DFT results

Q: What does rev-vdW-DF2 give for adsorbed HCO on Mo(111)?
A: The shortest bond from adsorbate C to surface Mo is 2.10 Å, the shortest bond from adsorbate H to surface Mo is 1.98 Å, the shortest bond from adsorbate O to surface Mo is 2.07 Å, the C-H bond length within the adsorbate is 1.19 Å and the C-O bond length within the adsorbate is 1.31 Å.

Task: estimate the rev-vdW-DF2 result for the AlH3Cl* + ScCl2* → AlH2Cl* + ScHCl2* step on the (111) surface of Al3Sc with mixed Al/Sc termination (remark: the barrier may be too low, as DFT didn't follow the whole path).
Answer: Al-H distance in the transition state (breaking bond) 2.03 Å, H-Sc distance in the transition state (forming bond) 2.67 Å, magnitude of the transition state's imaginary frequency (rigid slab) 286 cm-1 and net Bader charge on the adsorbate in the transition state -1.02 e